Relaxed structures from a DFT study of Se on As's site at the Ga core of the 90° Shockley partial in GaAs (F-43m)

They can include metastable forms and reference structures, such as a clean host or a free molecule. Learned potentials proposed many of the starting structures, and made any amorphous part.

The defect in the dipole's cell (As287Ga288Se, net moment 1 μB), relaxed in r2SCAN:
576
Lattice="19.6274 -19.6999 0.0151 21.968 19.6999 -0.0305 0 0 16.0337" pbc="T T T"
As 20.434 -16.821 0.025
Ga 22.715 -15.982 0.031
As 15.68 -13.53 0.019
As 22.624 -13.53 0.012
Ga 17.999 -12.708 0.018
As 10.981 -10.253 0.026
As 17.969 -10.248 0.012
Ga 20.288 -9.432 0.007
As 20.324 -6.974 0.005
Ga 22.642 -6.152 -0.002
Ga 29.51 -6.199 0.007
Ga 8.598 -6.136 0.025
Ga 15.705 -6.14 0.002
As 8.517 -3.667 0.049
As 22.763 -3.692 -0.006
As 29.567 -3.743 -0.005
Ga 3.814 -2.875 0.036
Ga 18.192 -2.866 -0.001
As 18.531 -0.421 -0.001
Ga 1.131 0.424 0.049
As 35.45 2.824 0.014
As 21.143 2.873 -0.008
Ga 23.476 3.707 -0.013
Ga 37.758 3.71 0.001
Ga 16.644 3.754 -0.004
As 30.605 6.1 0.023
As 16.711 6.188 -0.001
As 23.584 6.163 -0.006
Ga 19.006 6.995 -0.006
Ga 25.915 6.971 -0.002
Ga 32.941 6.955 0.003
As 19.023 9.442 0
As 25.949 9.434 -0.001
Ga 14.432 10.21 0.017
Ga 21.323 10.264 -0.005
Ga 28.275 10.252 0.009
As 21.284 12.718 -0.003
As 28.248 12.72 0
Ga 16.69 13.472 -0.01
Ga 23.586 13.539 -0.004
As 23.48 15.995 -0.008
Ga 18.852 16.801 -0.01
As 3.479 -0.419 0.106
Ga 7.971 0.432 0.135
Ga 30.597 3.611 0.064
As 14.406 12.647 0.054
Ga 31.881 -3.015 0.185
Ga 13.892 0.617 0.263
As 32.44 -0.625 0.68
Ga 11.65 0.614 1.309
As 34.714 -0.611 1.764
Ga 12.182 -6.055 1.948
As 12.246 -3.571 1.862
As 28.775 -0.474 1.916
Ga 24.327 0.425 1.923
As 10.97 2.932 1.897
Ga 8.707 7.013 1.944
As 16.982 -16.817 2.027
Ga 19.282 -15.983 2.03
As 19.169 -13.531 2.019
As 26.05 -13.507 1.988
Ga 14.469 -12.746 2.023
Ga 21.472 -12.71 2.016
As 14.466 -10.262 2.015
As 21.439 -10.257 2.008
As 28.308 -10.258 1.984
Ga 30.618 -9.507 1.994
Ga 9.818 -9.395 2.034
Ga 16.8 -9.433 2.018
Ga 23.741 -9.433 2.005
As 30.607 -7.083 1.998
As 16.84 -6.964 2.021
As 23.769 -6.982 2
As 9.832 -6.9 2.026
Ga 19.177 -6.151 2.01
Ga 26.074 -6.174 1.993
As 5.025 -3.679 2.043
As 19.305 -3.691 2.014
As 26.165 -3.718 1.986
Ga 35.106 -3.029 2.01
Ga 21.642 -2.857 1.995
Ga 28.471 -2.932 1.993
Ga 14.692 -2.806 1.98
As 21.969 -0.409 1.979
Ga 17.5 0.416 2.028
Ga 39.273 0.429 1.996
As 4.237 2.879 2.012
As 17.717 2.873 2.001
As 24.639 2.872 1.98
Ga 34.155 3.566 2.012
Ga 20.022 3.702 2
Ga 27.015 3.662 1.988
Ga 6.489 3.755 1.973
Ga 13.216 3.823 1.968
As 27.091 6.134 1.995
As 34.101 6.071 2
As 13.273 6.239 1.997
As 20.128 6.158 2
Ga 29.439 6.939 2.033
Ga 15.578 6.988 2.005
Ga 22.438 6.986 2
As 15.582 9.422 2.018
As 22.473 9.444 2.002
As 29.464 9.429 2.013
Ga 17.871 10.247 2.007
Ga 24.788 10.265 2.003
As 17.83 12.694 2.009
As 24.762 12.727 2.003
Ga 20.116 13.525 2.001
Ga 27.079 13.557 2.01
As 20.004 15.978 1.996
Ga 22.283 16.816 1.994
As 21.969 19.274 2
Ga 32.893 -6.303 2.101
Ga 7.339 -2.803 2.089
As 15.208 -0.396 2.058
Ga 4.654 0.439 2.094
As 31.707 2.767 2.119
As 32.856 -3.877 2.21
As 7.027 -0.348 2.225
Ga 31.028 0.383 2.394
As 11.756 -0.362 3.635
Ga 11.194 -2.749 3.919
As 38.076 -0.43 3.939
Ga 27.65 0.394 3.891
Ga 35.683 0.404 3.93
Ga 9.861 3.805 3.928
As 9.85 6.234 3.939
As 20.437 -16.824 4.031
Ga 22.724 -15.99 4.034
As 15.673 -13.545 4.023
As 22.617 -13.542 4.018
Ga 17.994 -12.719 4.021
Ga 24.909 -12.723 4.008
As 10.982 -10.264 4.031
As 17.969 -10.259 4.016
As 24.865 -10.278 4.005
Ga 27.16 -9.479 3.993
Ga 13.304 -9.39 4.011
Ga 20.287 -9.44 4.012
As 20.325 -6.983 4.009
As 27.156 -7.047 3.997
As 13.325 -6.899 3.988
Ga 29.466 -6.335 4.001
Ga 22.639 -6.155 4.002
Ga 15.681 -6.109 4.022
Ga 8.673 -6.009 4.036
As 29.457 -3.922 3.982
As 36.224 -3.757 4.044
As 22.756 -3.7 3.995
As 15.779 -3.642 4.031
As 8.704 -3.498 4.043
Ga 3.779 -2.88 4.033
Ga 25.071 -2.877 3.986
Ga 18.162 -2.847 4.015
As 3.443 -0.424 4.03
As 25.345 -0.424 3.963
Ga 1.121 0.421 4.015
Ga 14.056 0.4 4.046
Ga 20.871 0.422 4.017
As 28.151 2.822 4.014
As 14.287 2.872 3.955
As 21.156 2.873 3.999
As 35.412 2.853 4.005
As 7.578 2.997 3.995
Ga 16.584 3.689 3.999
Ga 23.49 3.7 3.99
Ga 37.747 3.695 3.991
As 16.683 6.143 4.008
As 23.598 6.162 3.997
Ga 32.941 6.94 4.013
Ga 12.141 7.02 3.999
Ga 18.982 6.967 4.004
Ga 25.93 6.981 3.999
As 12.131 9.443 4.003
As 19.009 9.42 4.008
As 25.971 9.452 4.002
Ga 14.441 10.198 4.031
Ga 21.308 10.251 4.006
Ga 28.302 10.293 4.012
As 21.269 12.707 4.006
As 28.308 12.779 4.006
Ga 16.684 13.493 4.021
Ga 23.57 13.529 4.004
As 23.454 15.984 3.999
Ga 18.843 16.818 3.994
As 18.52 -0.404 4.071
Ga 30.573 3.61 4.115
As 30.596 6.097 4.064
As 14.421 12.623 4.068
Ga 31.671 -3.048 4.208
Ga 8.081 0.614 4.31
As 31.146 -0.643 4.683
Ga 10.321 0.604 5.335
As 28.858 -0.634 5.744
As 10.947 2.926 5.907
As 16.953 -16.826 6.031
Ga 19.261 -15.997 6.031
As 19.157 -13.541 6.028
As 26.045 -13.505 6.025
Ga 14.505 -12.706 6.028
Ga 21.463 -12.722 6.023
As 21.428 -10.267 6.018
As 28.308 -10.262 5.997
As 14.483 -10.236 6.012
Ga 30.611 -9.483 6.022
Ga 9.819 -9.4 6.036
Ga 16.814 -9.424 6.019
Ga 23.73 -9.446 6.007
As 30.599 -7.058 6.029
As 16.853 -6.964 6.011
As 23.751 -6.997 6.008
As 9.83 -6.905 6.035
Ga 19.186 -6.151 6.012
Ga 26.056 -6.206 6.003
Ga 12.176 -6.054 6.012
As 26.118 -3.76 5.997
As 5.001 -3.704 6.022
As 19.315 -3.696 6.006
As 12.23 -3.565 6.01
Ga 28.419 -3.037 5.968
Ga 21.652 -2.864 6.003
Ga 35.058 -2.92 6.033
Ga 7.304 -2.814 6.022
As 34.752 -0.462 5.98
As 21.983 -0.418 6.011
Ga 24.303 0.433 5.989
Ga 39.233 0.416 5.964
As 4.233 2.877 6.02
As 17.697 2.868 6.008
As 24.623 2.879 6.002
Ga 13.238 3.72 5.969
Ga 20.016 3.689 6
Ga 26.983 3.69 5.994
Ga 34.232 3.681 6.048
Ga 6.495 3.758 6.021
As 20.124 6.149 6.006
As 34.153 6.148 6.018
As 13.261 6.167 5.988
As 27.081 6.154 6.01
Ga 8.71 7.003 5.96
Ga 15.558 6.966 6.014
Ga 22.437 6.974 6.002
Ga 29.425 6.965 6.046
As 15.575 9.406 6.034
As 22.47 9.433 6.006
As 29.459 9.444 6.023
Ga 17.866 10.234 6.012
Ga 24.785 10.252 6.005
As 17.83 12.681 6.018
As 24.751 12.712 6.003
Ga 20.11 13.533 6.008
Ga 27.065 13.54 6.002
As 19.999 15.99 6.003
Ga 22.28 16.826 6
As 21.969 19.285 5.983
Ga 32.895 -6.285 6.079
As 32.852 -3.86 6.148
Ga 14.643 -2.778 6.057
As 6.751 -0.404 6.103
Ga 4.473 0.417 6.063
Ga 17.326 0.423 6.069
As 31.899 2.83 6.124
As 14.931 -0.329 6.196
Ga 32.47 0.431 6.407
As 10.203 -0.388 7.641
Ga 10.819 -2.775 7.916
As 25.5 -0.425 7.929
Ga 27.899 0.406 7.879
Ga 9.876 3.778 7.923
As 20.426 -16.826 8.036
Ga 22.712 -15.993 8.027
As 15.677 -13.536 8.036
As 22.619 -13.539 8.026
Ga 17.995 -12.711 8.035
Ga 24.9 -12.682 8.014
As 10.982 -10.256 8.044
As 17.967 -10.25 8.028
As 24.871 -10.243 8.014
Ga 13.314 -9.418 8.021
Ga 20.286 -9.433 8.023
Ga 27.175 -9.448 8
As 20.322 -6.975 8.022
As 27.184 -7.008 8.009
As 13.355 -6.943 7.994
Ga 22.64 -6.154 8.015
Ga 29.485 -6.226 8.026
Ga 8.595 -6.121 8.037
Ga 15.704 -6.139 8.019
As 29.519 -3.787 8.011
As 36.207 -3.762 8.026
As 8.508 -3.662 8.036
As 15.832 -3.683 8.011
As 22.761 -3.694 8.012
Ga 3.805 -2.869 8.033
Ga 18.193 -2.866 8.015
Ga 25.082 -2.866 8.001
As 18.532 -0.422 8.015
As 38.202 -0.432 7.998
Ga 1.108 0.417 8.047
Ga 20.855 0.422 7.997
Ga 35.873 0.355 8.002
As 28.19 2.848 7.974
As 35.439 2.815 8.032
As 7.633 2.881 7.999
As 21.143 2.871 8.008
As 14.363 3.003 8.006
Ga 23.477 3.704 8.005
Ga 37.743 3.702 8.019
Ga 16.646 3.756 8.014
As 30.604 6.099 8.044
As 9.844 6.209 7.958
As 16.713 6.19 8.018
As 23.585 6.16 8.011
Ga 32.942 6.95 8.026
Ga 12.143 6.987 7.988
Ga 19.006 6.996 8.011
Ga 25.916 6.97 8.016
As 12.135 9.415 7.998
As 19.023 9.443 8.017
As 25.949 9.432 8.015
Ga 14.43 10.218 8.037
Ga 21.32 10.266 8.01
Ga 28.274 10.254 8.028
As 21.279 12.72 8.01
As 28.248 12.72 8.013
Ga 16.676 13.496 8.014
Ga 23.581 13.541 8.007
As 23.472 15.996 8.001
Ga 18.835 16.809 8.008
As 3.45 -0.417 8.1
Ga 7.918 0.404 8.076
Ga 30.596 3.61 8.09
As 14.399 12.654 8.076
Ga 31.804 -3.01 8.177
Ga 13.895 0.623 8.284
As 32.287 -0.658 8.578
Ga 11.649 0.619 9.314
As 12.245 -3.568 9.869
As 34.68 -0.522 9.928
Ga 24.329 0.422 9.943
As 10.973 2.937 9.909
As 16.977 -16.822 10.043
Ga 19.275 -15.987 10.04
As 19.168 -13.534 10.035
As 26.047 -13.501 10.003
Ga 14.469 -12.749 10.042
Ga 21.47 -12.712 10.027
As 14.466 -10.264 10.031
As 21.437 -10.259 10.025
As 28.309 -10.256 10
Ga 30.62 -9.501 10.013
Ga 16.8 -9.433 10.035
Ga 23.738 -9.435 10.022
As 30.61 -7.077 10.015
As 16.84 -6.964 10.037
As 23.764 -6.984 10.019
As 9.831 -6.898 10.036
Ga 19.177 -6.151 10.028
Ga 26.069 -6.178 10.012
Ga 12.182 -6.051 9.965
As 5.023 -3.677 10.043
As 19.306 -3.691 10.031
As 26.157 -3.724 10.009
Ga 21.644 -2.858 10.014
Ga 28.46 -2.937 10.013
Ga 35.105 -2.92 10.041
Ga 14.691 -2.808 9.995
As 28.752 -0.48 9.96
As 21.97 -0.41 9.997
Ga 17.501 0.415 10.046
Ga 39.283 0.422 10.012
As 4.235 2.881 10.016
As 17.719 2.872 10.017
As 24.64 2.87 9.998
Ga 34.169 3.551 10.043
Ga 20.023 3.701 10.016
Ga 27.016 3.661 10.006
Ga 6.488 3.762 9.967
Ga 13.217 3.827 9.982
As 27.092 6.134 10.013
As 34.103 6.062 10.022
As 13.274 6.243 10.013
As 20.129 6.157 10.016
Ga 8.706 7.016 9.957
Ga 15.578 6.993 10.022
Ga 22.438 6.986 10.016
As 15.582 9.427 10.036
As 22.473 9.445 10.017
As 29.465 9.427 10.031
Ga 17.871 10.252 10.021
Ga 24.787 10.267 10.017
As 17.829 12.698 10.021
As 24.76 12.729 10.015
Ga 20.115 13.529 10.015
Ga 27.077 13.56 10.018
As 20.005 15.98 10.008
Ga 22.283 16.816 10.003
As 21.976 19.273 10.013
Ga 9.818 -9.395 10.051
Ga 32.889 -6.261 10.116
Ga 7.338 -2.802 10.072
As 15.209 -0.398 10.076
Ga 4.645 0.44 10.075
As 31.717 2.748 10.132
Ga 29.441 6.935 10.054
As 32.859 -3.833 10.2
As 7.021 -0.348 10.219
Ga 31.025 0.36 10.374
As 11.753 -0.354 11.651
Ga 11.215 -2.743 11.933
Ga 27.635 0.398 11.919
Ga 35.826 0.402 11.908
Ga 9.86 3.807 11.935
As 20.436 -16.822 12.045
Ga 22.719 -15.984 12.031
As 15.683 -13.538 12.041
As 22.617 -13.537 12.033
Ga 18 -12.713 12.037
Ga 24.909 -12.719 12.021
As 10.983 -10.265 12.047
As 17.973 -10.255 12.034
As 24.867 -10.275 12.023
Ga 27.162 -9.476 12.009
Ga 13.305 -9.391 12.026
Ga 20.29 -9.437 12.029
As 20.326 -6.981 12.027
As 27.16 -7.044 12.015
As 13.326 -6.9 12.003
Ga 29.469 -6.328 12.016
Ga 22.639 -6.154 12.021
Ga 15.683 -6.11 12.039
Ga 8.674 -6.017 12.048
As 29.466 -3.916 12
As 36.238 -3.752 12.039
As 22.756 -3.7 12.017
As 15.78 -3.643 12.046
As 8.713 -3.491 12.033
Ga 3.786 -2.884 12.031
Ga 25.071 -2.879 12.009
Ga 18.163 -2.847 12.032
As 3.462 -0.424 12.034
As 25.336 -0.426 11.989
As 38.184 -0.427 12.007
Ga 1.13 0.425 12.029
Ga 20.871 0.422 12.033
As 28.152 2.821 12.033
As 35.439 2.847 12.037
As 14.289 2.875 11.969
As 21.156 2.873 12.016
As 7.569 2.999 11.999
Ga 16.586 3.69 12.015
Ga 23.49 3.701 12.006
Ga 37.754 3.704 12.012
As 16.683 6.143 12.023
As 9.847 6.234 11.954
As 23.598 6.164 12.013
Ga 32.944 6.938 12.028
Ga 12.141 7.021 12.015
Ga 18.984 6.968 12.019
Ga 25.93 6.983 12.014
As 12.132 9.446 12.02
As 19.012 9.42 12.02
As 25.971 9.455 12.017
Ga 14.439 10.21 12.045
Ga 21.31 10.253 12.021
Ga 28.303 10.292 12.027
As 21.273 12.708 12.019
As 28.307 12.781 12.017
Ga 16.688 13.503 12.032
Ga 23.573 13.531 12.016
As 23.459 15.987 12.012
Ga 18.863 16.82 12.015
As 18.521 -0.404 12.089
Ga 14.059 0.405 12.062
Ga 30.583 3.589 12.127
As 30.601 6.084 12.082
As 14.421 12.639 12.077
Ga 31.683 -3.039 12.211
Ga 8.133 0.621 12.242
As 31.178 -0.635 12.722
Ga 10.335 0.6 13.367
As 28.875 -0.62 13.759
As 34.831 -0.464 13.945
As 10.939 2.928 13.919
As 19.163 -13.535 14.046
As 26.048 -13.501 14.041
Ga 14.509 -12.703 14.042
Ga 21.467 -12.716 14.041
As 21.433 -10.262 14.036
As 28.312 -10.257 14.014
As 14.485 -10.234 14.028
Ga 30.614 -9.477 14.04
Ga 9.819 -9.401 14.05
Ga 16.816 -9.423 14.036
Ga 23.735 -9.441 14.025
As 16.854 -6.963 14.029
As 23.758 -6.992 14.026
As 30.608 -7.049 14.044
Ga 19.187 -6.151 14.03
Ga 26.064 -6.2 14.021
Ga 12.179 -6.059 14.028
As 26.134 -3.754 14.018
As 4.996 -3.695 14.039
As 19.315 -3.696 14.024
As 12.237 -3.568 14.024
Ga 28.437 -3.02 13.984
Ga 7.335 -2.942 14.034
Ga 21.65 -2.864 14.022
Ga 35.091 -2.927 14.03
As 21.977 -0.417 14.03
Ga 24.294 0.437 14.008
Ga 39.314 0.426 13.996
As 4.231 2.91 14.037
As 17.698 2.869 14.025
As 24.622 2.882 14.019
Ga 13.239 3.715 13.984
Ga 20.017 3.691 14.017
Ga 26.982 3.695 14.008
Ga 6.504 3.763 14.029
As 13.258 6.163 14.003
As 20.125 6.151 14.022
As 27.08 6.157 14.026
As 34.156 6.152 14.035
Ga 8.714 7.007 13.976
Ga 15.557 6.965 14.028
Ga 22.438 6.977 14.018
As 15.574 9.406 14.045
As 22.472 9.437 14.022
As 29.459 9.443 14.038
Ga 17.869 10.229 14.025
Ga 24.788 10.256 14.022
As 17.839 12.674 14.024
As 24.755 12.719 14.02
Ga 20.12 13.527 14.026
Ga 27.073 13.536 14.018
As 20.016 15.982 14.021
Ga 22.295 16.822 14.022
As 22.025 19.285 14.02
As 16.969 -16.822 14.053
Ga 19.272 -15.989 14.051
As 9.831 -6.905 14.05
Ga 32.904 -6.276 14.094
Ga 14.651 -2.779 14.074
Se 6.737 -0.415 14.137
Ga 17.329 0.424 14.085
Ga 4.388 0.464 14.083
As 31.921 2.815 14.149
Ga 34.249 3.687 14.055
Ga 29.426 6.962 14.057
As 32.875 -3.845 14.157
As 14.932 -0.329 14.21
Ga 32.585 0.428 14.418
As 10.205 -0.402 15.65
Ga 10.835 -2.796 15.938
As 25.497 -0.421 15.943
Ga 27.892 0.413 15.883
Ga 35.934 0.383 15.924
Ga 9.881 3.775 15.944
Ga 24.907 -12.677 16.036
As 24.881 -10.235 16.031
Ga 13.315 -9.418 16.036
Ga 27.186 -9.435 16.018
As 27.204 -6.989 16.026
As 13.356 -6.944 16.012
As 36.229 -3.789 16.023
As 15.833 -3.683 16.03
Ga 25.084 -2.863 16.015
As 38.24 -0.434 16.007
Ga 20.852 0.425 16.014
As 7.628 2.883 16.014
As 28.189 2.853 15.987
As 14.359 2.999 16.023
As 9.842 6.206 15.976
Ga 12.142 6.982 16.005
As 12.135 9.411 16.013
